DFT results

CrIr3 [Pmmn], (100) surface, 8.5 Å film / PBEsol+DMFT (remark: doubtful: the result may owe much to the strain of another method's geometry) / largest long-lived d-shell local moment in the paramagnetic state: 2.380 μB / instantaneous d-shell moment (maximum over sites): 3.059 μB
tetragonal intermetallic BaCaMgAu2 [I-4m2], Zn substituting for Mg (ZnMg), 1 in 5 / r2SCAN / cell length a: 4.581 Å / lattice parameter c: 13.22 Å / average distance from the impurity site to the 8 nearest atoms: 3.068 Å / ΔV/V (per-atom volumes): -1.100 %
orthorhombic beryllium cadmium selenide BeCdSe2 [Pna21], (100) surface plane, 6.7 Å film / TASK / ionization energy: 6.14 eV
trigonal Ge3Si2C [P3m1] / LDA / DOS near EF (about ±0.4 eV): 0.123 states/eV per atom
tetragonal Cs2SeF4Cl2 [I4/m] / LDA (remark: doubtful) / conduction-band effective mass: 3.06 m_0
Sn3Ge4 [R-3m], Al substituting for Ge (site 2 of 4), 1 in 24 / r2SCAN / cell length a: 4.290 Å / lattice parameter c: 73.83 Å / average distance from the impurity site to the 4 nearest atoms: 2.645 Å / ΔV/V (per-atom volumes): 0.173 %
L10 NiFe, (110) surface plane, 5.2 Å film / PBEsol+SOC / surface energy: 2.74 J m-2
tetragonal intermetallic BaSrCa2Pt [P4/mmm], neutral Ca antisite on the Ba site (CaBa), 30-atom cell, from the pure elements / PBEsol / defect formation enthalpy ΔHf: -0.05 eV
monoclinic indium aluminum nitride In5Al3N8 [Pm], neutral In vacancy (VIn) (site 1 of 4), 32-atom cell / r²SCAN+D4 / total spin magnetic moment of the cell: 3 μB / largest on-site spin moment: 0.658 μB
tetragonal NiCoY2B2N2 [P-4m2], neutral Y vacancy (VY), 32-atom cell / HSE12s / DOS near EF (about ±0.4 eV): 0.181 states/eV per atom
tetragonal La4Sb3Bi [I4/mmm], Te substituting for Sb (TeSb) (site 2 of 2), 1 in 12 / HSE06 (remark: doubtful: it includes the strain energy of another functional's geometry) / substitution energy: -1.11 eV
monoclinic intermetallic Ta2Nb5V5 [P2/m] / r2SCAN / V/N: 16.2 Å³ per atom
tetragonal intermetallic YSc2Al [P4mm], (110) surface plane, 9.4 Å film / PBEsol / surface energy: 1.19 J m-2
orthorhombic strontium bismuth oxide Sr3Bi2O [Cmcm], (110) surface plane, 3.8 Å film / r²SCAN+D3(BJ) / surface energy: 0.70 J m-2
TaVMo, (100) film, about 8 Å thick (on the ordered crystal's own axes), with Nb for the outermost V / vdW-DF-cx / work function φ: 4.16 eV
LiAuP2 [C2/m], (010) surface, 4.8 Å film / HSE06 / calculated minimum direct band gap: 2.216 eV
trigonal InSbSSe2 [P3m1], isolated sheet, 2 layers / rVV10 / calculated minimum direct band gap: 0.777 eV
Ta5Mo4Pt [P4/mmm] / PET-OMAD-S (machine-learned potential) (remark: without LO-TO splitting) / highest Γ-point phonon frequency: 234 cm⁻¹
BaPt2Ga2 [I4/mmm], K substituting for Ba, 1 in 5 / r²SCAN+SOC (remark: doubtful: it includes the strain energy of another functional's geometry) / substitution energy: 1.74 eV
ZrCuSn [Pnma], (010) surface, 8.6 Å film / r2SCAN / average nearest-neighbour interatomic distance: 2.639 Å / film thickness measured between the outermost atomic centers: 6.993 Å / separation of the closest pair of atoms: 2.515 Å
tetragonal lanthanum tin telluride La5SnTe4 [I4/m] / HSE03 / DOS near EF (about ±0.2 eV): 0.488 states/eV per atom
cubic strontium calcium silicide SrCaSi [F-43m] / r2SCAN / conduction-band effective mass: 0.53 m_0
monoclinic Sc4BBr3Cl2 [C2/m], (010) surface plane, 7.2 Å film / HSE06 (remark: doubtful) / calculated minimum direct band gap: 0.423 eV
tetragonal intermetallic CaMg5La2 [I4/mmm], (100) surface plane, 7.4 Å film / HSE06 / DOS near EF (about ±0.2 eV): 0.876 states/eV per atom
tetragonal cesium manganese iodide Cs3MnI5 [I4/mcm] / HISS / calculated widest gap in the density of states around EF: 4.759 eV / calculated energy separation between the highest filled and lowest empty states: 4.759 eV / largest on-site spin moment: 4.659 μB
intermetallic LuSn2, (001) thin film, about 8 Å thick, with Y for the outermost Lu / HSE06 / calculated bandgap energy: 0.00 eV
monoclinic LaSeO3F [P21/m], (001) surface plane, 13.4 Å film / r2SCAN / calculated minimum direct band gap: 4.511 eV
trigonal TiCsO6I [P312], neutral Ar at an interstitial site (Ar_i), 27-atom cell, from the pure elements / LDA (remark: doubtful: it includes the strain energy of another functional's geometry) / defect formation enthalpy ΔHf: 0.39 eV
tetragonal cobalt lead silicide Co11Pb3Si2 [P4/mmm] / PBEsol / B0: 176 GPa
orthorhombic tin zinc oxide Sn3ZnO4 [Amm2], isolated sheet, 2 layers / BEEF-vdW (remark: doubtful) / electron affinity: 3.12 eV
1T-vanadium diselenide, Ag substituting for vanadium (Ag_V), 1 in 9 / PBEsol+DMFT / largest long-lived d-shell local moment in the paramagnetic state: 0.813 μB / instantaneous d-shell moment (maximum over sites): 2.043 μB
hexagonal intermetallic HfMnPd6 [P63/mmc], Cr substituting for Mn (CrMn), 25% Cr / PBEsol / DOS near EF (about ±0.4 eV): 0.710 states/eV per atom / spin polarisation of the electronic states near the Fermi level: 21.83 % / total spin magnetic moment of the cell: 14.05 μB / largest on-site spin moment: 3.869 μB